First-principles data

BiLa6As2S3 [C2/m] was studied in r²SCAN+rVV10, where its nearest neighbours (La–S) equals 2.94 Å, its nearest neighbours (La–As) equals 3.03 Å and its nearest neighbours (La–Bi) equals 3.17 Å.

Ba4AcIr3O12 [C2/m] was studied in r²SCAN, where its nearest neighbours (Ir–O) equals 1.91 Å, its nearest neighbours (Ac–O) equals 2.40 Å and its nearest neighbours (Ba–O) equals 2.68 Å.

Within r²SCAN, Mg3MnAu12 [P4/mmm] is found to have a nearest neighbours (Au–Au) of 2.89 Å, a nearest neighbours (Mn–Au) of 2.89 Å and a nearest neighbours (Mg–Au) of 2.90 Å.

C15H14BrNO3 [P-1] was studied in r²SCAN+rVV10, where its nearest neighbours (C–H) equals 1.08 Å, its nearest neighbours (C–N) equals 1.15 Å, its nearest neighbours (C–O) equals 1.35 Å, its nearest neighbours (C–C) equals 1.37 Å and its nearest neighbours (C–Br) equals 1.90 Å.

Within r²SCAN+rVV10, Pb2KRbSb2 [P3m1] is found to have a nearest neighbours (Pb–Sb) of 3.00 Å, a nearest neighbours (K–Sb) of 3.47 Å and a nearest neighbours (Rb–Sb) of 3.59 Å.

LaRh2Al2 [I4/mmm] was studied in r²SCAN, where its nearest neighbours (Rh–Al) equals 2.45 Å and its nearest neighbours (La–Rh) equals 3.26 Å.

Within r²SCAN, Zn17AgZr [R3m] is found to have a nearest neighbours (Zn–Zn) of 2.49 Å, a nearest neighbours (Ag–Zn) of 2.72 Å and a nearest neighbours (Zr–Zn) of 3.01 Å.

Within r²SCAN, barium cuprate (BaCuO2) [P4/mmm] is found to have a nearest neighbours (Cu–O) of 1.98 Å and a nearest neighbours (Ba–O) of 2.76 Å.

Bi4Pt3RhSr2 [P-4m2] was studied in r²SCAN+rVV10, where its nearest neighbours (Pt–Bi) equals 2.69 Å, its nearest neighbours (Rh–Bi) equals 2.73 Å and its nearest neighbours (Sr–Rh) equals 3.51 Å.

CuSc2Si2 [C2/m] was studied in r²SCAN, where its nearest neighbours (Cu–Si) equals 2.34 Å and its nearest neighbours (Sc–Si) equals 2.75 Å.

Within r²SCAN+rVV10, C9H11BO4 [P-1] is found to have a nearest neighbours (H–O) of 0.98 Å, a nearest neighbours (C–H) of 1.08 Å, a nearest neighbours (B–O) of 1.35 Å, a nearest neighbours (C–O) of 1.35 Å and a nearest neighbours (C–C) of 1.39 Å.

PuO2H [P2_1/m] was studied in r²SCAN+U, where its nearest neighbours (O–H) equals 0.96 Å and its nearest neighbours (Pu–O) equals 2.36 Å.

Within r²SCAN, Ga2AgY [Pnma] is found to have a nearest neighbours (Ga–Ga) of 2.63 Å, a nearest neighbours (Ag–Ga) of 2.69 Å and a nearest neighbours (Y–Ga) of 2.97 Å.

AuCuSc2 [P4/mmm] was studied in r²SCAN, where its nearest neighbours (Sc–Au) equals 2.87 Å and its nearest neighbours (Sc–Cu) equals 2.87 Å.

Within r²SCAN+rVV10, tantalum disulfide (TaS2) [C2/m] is found to have a nearest neighbours (Ta–S) of 2.41 Å.

CoPbCaF6 [P-31c] was studied in r²SCAN+U, where its nearest neighbours (Co–F) equals 2.05 Å, its nearest neighbours (Ca–F) equals 2.25 Å and its nearest neighbours (Pb–F) equals 2.47 Å.